formula, system, functional, remark, ΔE of the final state (reference: passivated site alone at q = 0 and free HF) [eV]
Ga dangling bond back-bonded to three N atoms near the interface of SiO2 on the polar faces of Al0.25Ga0.75N, "0.6 Å into the Al0.25Ga0.75N from interface 1, the metal face, (0001), of Al0.25Ga0.75N against SiO2, total charge 0, reaction: among the atoms of Ga-H + HF, a step that breaks Ga-H and F-H and forms Al-F and H-H", DFT-r2SCAN, one path at one site in one model; an end point may not be fully relaxed; not checked against measurements, -1.28